Simulation summary

Q: What does PBEsol give for CdHgZn5Se7 in R3m?
A: The cell volume per atom is 24.0 A^3/atom.

Q: What does PET-OMat-S (machine-learned potential) give for hexagonal Al3Ta2Hf2 in P6/mmm?
A: The cell volume per atom is 17.8 A^3/atom.

Task: estimate the PBEsol result for orthorhombic HfSn2SiO8 in Cmmm.
Answer: effective mass of electrons 0.29 m₀

Q: What does vdW-DF-C09 give for monoclinic Pb3Ca2O8 in C2/m (at 15 GPa)?
A: The computed direct band gap is 1.545 eV.